Simulation summary

low-density a-InGaZnO<sub>4</sub> (4.75 g/cm³) with interstitial H (number of atoms: 168, sample index: 3) was studied in HSE06 (relaxed in HSE06) + transition-state theory with r2SCAN prefactors (remark: a learned potential made the glass; the activation energy is too high, to judge by measurements), where its log10 of the defect's diffusivity in cm²/s (charge +1, at 100 °C) equals -22.4, its log10 of the defect's diffusivity in cm²/s (charge +1, at 200 °C) equals -18.0, its log10 of the defect's diffusivity in cm²/s (charge +1, at 300 °C) equals -15.2 and its log10 of the defect's diffusivity in cm²/s (charge +1, at 400 °C) equals -13.2.
A C atom (bonded to H and 2 C) of intact adsorbed hexafluoroacetylacetone (enol) on La<sub>2</sub>O<sub>3</sub>(0001) (hexagonal, hydroxylated, 10.0 OH/nm²) (adsorption density 0.83 nm⁻²) was studied in r2SCAN ΔSCF on r2SCAN+rVV10 geometries (remark: not checked against measurements; one of several forms of this termination; the surface is metastable, as it has a lower form; a bond of the surface opens), where its initial-state part of the C 1s shift (relative to C bonded to H and 2 C in gaseous Hhfac) equals -2.61 eV.
Within PBEsol, Y,Ta-codoped polar orthorhombic Hf<sub>0.5</sub>Zr<sub>0.5</sub>O<sub>2</sub> (Pca2₁) with 6.25% Y and 6.25% Ta on the cation sites ((001) film, ε<sub>xx</sub> = ε<sub>yy</sub> = 0%, single SQS cell (Hf<sub>14</sub>Zr<sub>14</sub>Y<sub>2</sub>Ta<sub>2</sub>O<sub>64</sub>), lowest unconstrained switching pathway found, 32 f.u. switched) (remark: not checked against measurements) is found to have a switching barrier of 33.5 meV per formula unit.
Within optB88-vdW//rev-vdW-DF2, the reaction MoH2Cp2* → MoH2(Cp)* + (Cp)* on Mo(111) (remark: this method puts whole depositions too far uphill; an adsorbate's ring lies on the surface, and has nearly left its metal) is found to have a reaction energy (each species adsorbed separately) of -0.62 eV.
The reaction Si-O + NH3 → Si-NH2 + H-O of one molecule with one Si-O bond in glassy Y<sub>2</sub>Si<sub>2</sub>O<sub>7</sub> (local environment of one typical 1.64 Å bond: 4 O around the attacked Si, 2 Si and 1 Y around the leaving O, whose remaining bonds make 101° and 121° with that bond) was studied in r2SCAN+rVV10 (remark: this method missed its lab check on reaction energies; a learned potential made the glass; other bonds change too; the search is unsure in glasses with a metal; includes a lasting rearrangement of the glass), where its free energy of reaction (each gas at 1 bar, 25 °C) equals 2.03 eV, its free energy of reaction (each gas at 1 bar, 400 °C) equals 2.70 eV and its free energy of reaction (each gas at 1 bar, 900 °C) equals 3.56 eV.
The reaction O-Ti(OtBu)3* + H2O → O-Ti(OH)(OtBu)2* + tBuOH (co-reactant's ligand exchange; following O-H* + Ti(OtBu)4 → O-Ti(OtBu)3* + tBuOH; the grafted Ti is bonded to one O and one OH of the surface) on hydroxylated anatase TiO<sub>2</sub>(001) with 4.7×10¹⁴ cm⁻² terminal OH groups (surface cell area 1.28 nm²) was studied in RPBE//r2SCAN+rVV10 (remark: r2SCAN+rVV10 missed its lab check on barriers), where its activation barrier (from the adsorbed state) equals 0.77 eV, its transition-state energy (relative to the separated reactants) equals 0.32 eV and its reverse barrier (from the adsorbed products) equals -0.01 eV.
Within LDA, perovskite BaZrO3 with 1 In for Zr and 1 Ta for Zr in 8 formula units (lowest arrangement found, stress-free, space group P-1, pseudocubic axes a ≤ b ≤ c) (remark: not checked against measurements; its symmetry isn't settled) is found to have a lattice constant a of 4.124 Å, a lattice constant b of 4.138 Å, a lattice constant c of 4.146 Å, a volume per formula unit of 70.74 Å³ and a mean bond angle at the anions that join octahedra of 172.5 degrees.
A Si atom (bonded to 3 H and N; one of 2 alike) of intact adsorbed trisilylamine on bare (-111) surface of monoclinic HfO<sub>2</sub> (adsorption density 0.76 nm⁻²) was studied in PBEsol ΔSCF on r2SCAN+rVV10 geometries (remark: not checked against measurements; at best metastable, as a reacted form is lower), where its core-level Si 2p3/2 binding-energy shift (relative to Si bonded to 3 H and N in gaseous SiH3(NSi2H6)) equals -0.74 eV.
Randomly placed Sb atoms on Ru sites in Ru (P63/mmc) (12.0 per 100 lattice sites) was studied in PBEsol, where its root-mean-square displacement of the atoms from their lattice sites equals 0.11 Å and its largest principal strain against the perfect crystal at equal volume (in any cell, uncertain by up to 2 points) equals 0.9 %.
Within LAK on r2SCAN geometries, heavily I-doped ZnO (P6₃mc) at a doping level of 5.9×10²⁰ cm⁻³ (1.39% of O replaced) (periodic neutral impurities, r2SCAN lattice of the undoped host, spin-orbit coupling neglected) (remark: not checked against measurements) is found to have a number of free electrons per dopant of 1.
Within r2SCAN, an H atom (neighbours Zn at 1.64 Å (which has 4 O), Zn at 1.71 Å (3 O); nearest O at 2.58 and 2.64 Å) at interstitial H (charge -1; as H on metal; nearest metals Zn at 1.6 Å, Zn at 1.7 Å, In at 2.9 Å, In at 2.9 Å and Zn at 3.0 Å) in a-In–Ga–Zn–O with cation ratio In:Ga:Zn = 1:1:4 (remark: such values missed their lab check, which had only other elements; a learned potential made the glass; usually not the lowest form at this charge) is found to have a quadrupole coupling C_Q of ²H of 0.061 MHz and a field-gradient asymmetry η of 0.48.
interstitial nitrogen just below the silicon-terminated (112) surface of tetragonal WSi<sub>2</sub> (adsorbate density 9.7 N nm⁻² (8/cell), lowest-energy subsurface position of the weakest-bound atom for depths down to 2.15 Å, remaining adsorbates on the surface) was studied in rev-vdW-DF2 (remark: this method missed its lab check on pure metals; the layer reconstructs the surface, and other reconstructions may be lower; reference state: metastable, as a structure with one of the layer's atoms under the surface lies lower), where its energy relative to N on the surface equals 0.22 eV.
an isolated Mo adatom on Al(111) with 25% Ta in the top layer was studied in r2SCAN+rVV10 (remark: the added element's arrangement is assumed), where its distance to the nearest Ta atom (at its lowest site) equals 2.35 Å, its height above the clean surface's outermost atom (at its lowest site) equals 1.63 Å, its Bader charge (at its lowest site) equals -1.51 e and its magnitude of its Hirshfeld spin moment (at its lowest site) equals 0.00 μB.
S trapped at a vacancy of Mo in MoSi2 (I4/mmm) was studied in r2SCAN+rVV10 on rescaled r2SCAN geometries (remark: not checked against measurements), where its log10 of the vacancies per host atom needed to trap half of the S (100 °C) equals -66.1, its log10 of the vacancies per host atom needed to trap half of the S (400 °C) equals -36.9 and its log10 of the vacancies per host atom needed to trap half of the S (800 °C) equals -23.3.
rhodium (111) surface, bare before adsorption, with 8.0 × 10¹⁴ I atoms/cm² adsorbed (surface unit cell of 0.75 nm²) was studied in r2SCAN+rVV10 (remark: from a provisional projection; r2SCAN+rVV10's magnetism here may be an artefact), where its mean ICOHP of the intact back bonds to Rh before the modification (surface Rh bonded to 1 I of the added atoms) equals -1.27 eV and its mean ICOHP of the intact back bonds to Rh after the modification (surface Rh bonded to 1 I of the added atoms) equals -1.23 eV.
The N<sub>O</sub>–N<sub>O</sub> complex in theta-Al<sub>2</sub>O<sub>3</sub> (charge -1, spin 1/2, on the O site with 3 Al at a mean 1.79 Å and the O site with 3 Al at a mean 1.79 Å, about C2h symmetry, nucleus: Al with 1 N at 1.85 Å and 5 O at 1.90 to 2.05 Å, 1.85 Å from the atom with the most spin, mean of 2 alike) was studied in PBEsol on HSE06 geometries (remark: this charge is never the stable one), where its quadrupole coupling eQVzz/h of ²⁷Al equals -11.0 MHz and its net spin on the atom (in its Voronoi cell) equals 0.003 electrons.